Compound, System, Method, Remark, "lg r at 400 °C (reaction frequency r per bond in s⁻¹, gas uptake equilibrated at 1 bar)", "lg r at 900 °C (reaction frequency r per bond in s⁻¹, gas uptake equilibrated at 1 bar)"
amorphous Zn2SiO4, "reaction Si-O + CH3OH → Si-OCH3 + H-O of one molecule with one Si-O bond, at one 1.65 Å bond picked as typical, with the attacked Si bonded to 4 O, and the leaving O to 1 Si and 2 Zn at angles of 90° and 161° to the bond", transition-state theory on r²SCAN+rVV10, not checked against measurements; a learned potential made the glass; other bonds change too; the search is unsure in glasses with a metal; the attacked bond doesn't fully break; includes a lasting rearrangement of the glass; no tunnelling or back reaction, -16.1, -8.0